Simulation summary

trigonal Ba2PbS3 in P-3m1 / DFT-LDA (remark: doubtful: it includes the strain energy of another functional's geometry) / ΔHf: -1.7 eV/atom